Simulation summary

Within DFT-PBEsol, Li2NiN in P6/mmm is found to have a frequency of the softest optical mode at the Brillouin-zone center of -209 cm-1 and an ω$_{max}$(Γ) without LO-TO splitting of 984 cm-1.